near-interface V_Ga at HfO2/GaAs(110), 7.1 Å into the GaAs from interface 2, the lower (110) face of GaAs against HfO2, at a site bonded to 4 As / TASK (remark: one site in one model; the same calculation in HSE06 missed its lab check) / effective electron correlation energy, U_eff, of the defect in charge state -2 0.31 eV
a single Ge adatom on Ir(100) / r2SCAN+rVV10 / distance to the closest Ir atom at the energetically most favorable site 2.51 Å / elevation above the unadsorbed surface's outermost atom at the energetically lowest site 1.63 Å / Bader charge in the most favourable adsorption site 0.44 e / abs(m_s) of the adatom from Hirshfeld partitioning, lowest-energy adsorption site 0.00 Bohr magnetons
β-Si3N4(0001) with 6.0 NH2 and 6.0 NH per nm², band of the Si-N stretch of NH2 bonded to Si (mixed with the motion of the slab's own bonds; 7 modes per cell) at the reacting site before the step N-H* + HfI4 → N-HfI3* + HI, 1.5 nm² cell / r2SCAN+rVV10 / d_avg of the bonds involved in the stretching mode 1.728 Å / interatomic force constant along the bond axis, from the Cartesian Hessian 20.2 eV/Å²
solute Si(SiH3)3-NHSiH3 in liquid H2O, before any attack on the bond shown by the dash / B3LYP-D4/C-PCM / interatomic distance r(Si-N) for the bond to the departing group 1.745 Å
hydroxylated bixbyite In2O3(111), OH_br density = 3.4 nm⁻² (br = bridging), reaction OH* + H2O2 → OOH* + H2O (surface group's replacement), 1.78 nm² cell / RPBE//r2SCAN+rVV10 (remark: not checked against measurements; a higher saddle may lie on the way; the barrier may be largely the molecule's release from another site; the saddle may be that of another motion) / activation barrier, largest rise from a minimum to a saddle 0.46 eV / E_TS relative to separated reactants -0.22 eV / reverse reaction barrier, largest minimum-to-saddle-point rise 0.13 eV / overall energy barrier including desorption (largest rise from any state to a later one) 0.58 eV
Cl on O's site in amorphous In-Zn oxide (In:Zn = 1:5), mean over sites / HSE06 hybrid DFT (remark: a learned potential made the glass; not checked against measurements; the sites that gave a value needn't be typical; some of the neutral vacancies are shallow in r2SCAN, and may ionise in a larger cell) / Fermi level, counted upwards from the conduction band minimum, at which the ion takes two electrons and parts into a neutral O vacancy and a distant ion (charge +1) 0.87 eV
AlN, layered hexagonal, buckling suppressed by constraint, cation-site dopants Zn (16.7%) and Si (16.7%), clamped to the wurtzite phase's (0001) plane at +3% biaxial strain, one quasi-random Al32Zn8Si8N48 cell / r2SCAN meta-GGA (remark: not checked against measurements) / film energy relative to the wurtzite-type film 328.3 meV per formula unit
α-Al2O3 (0001) (hydroxylated, bridging OH: 15.3 nm⁻²), C atom (in a molecule with no bond to the surface; bonded to 2 H and 2 C; one of 2 alike) of intact adsorbed BuPO3H2, coverage 0.73 per nm² / r2SCAN+rVV10 / d_C-H 1.10 Å / bond distance R(C–C) 1.52 Å / vertical offset Δz from the highest non-H atom of the pre-adsorption surface 6.7 Å